DFT results

rev-vdW-DF2 gives the Langmuir–Hinshelwood step H₂O* + F* → HF* + OH* on the (111) surface of Rh precovered with 11.9 F per nm² (in-plane cell area 1.01 nm²) (remark: not checked against measurements; an adsorbed state may be short-lived) a reaction energy E_rxn, non-interacting separate adsorbates of -0.35 eV. rev-vdW-DF2//r2SCAN+rVV10 gives the reaction CH3* + H* → CH4(g) (recombinative desorption) at two neighbouring rebonded atoms at a step's foot (Ge-CH3 and Ge-H) on otherwise clean Si(001)-2×1 with rebonded SB steps (4.73 nm² cell) (remark: not checked against measurements; a structure isn't fully relaxed; the steps were kept buckled, though a level form with spins is lower in some methods) a reaction energy to the adsorbed products, before desorption of 0.78 eV.